DFT results

- monoclinic Mg2ZnN2 [C2/m]: r2SCAN meta-GGA Pugh's ductility index (B/G) 2.22, longitudinal speed of sound 6.74 km s⁻¹, vt 3.58 km s⁻¹, average speed of sound 4.00 km s⁻¹, TD 503 K, κph,min 1.4 W/(m·K)